Task: estimate the r²SCAN result for WAlGe [Fdd2].
Answer: mean interband ε2 from 800 to 2500 nm 5.5

Q: What does r²SCAN give for Fe2IrCu [Cmmm]?
A: The volume is 12.8 Å³ per atom.